{"compound": "the gas-phase abstraction Sn(N(CH3)2)4 + CH3 → Sn(CH3NCH2)(N(CH3)2)3 + CH4", "method": "ωB97X-D3(BJ)", "charge on Sn in the first product from Hirshfeld population analysis [e]": 0.67, "length of the new carbon–hydrogen bond in the second reaction product [Å]": 1.10, "C–H Mayer bond order in the second product (new bond)": 1.00, "q(C) (Hirshfeld, second product) [e]": -0.17}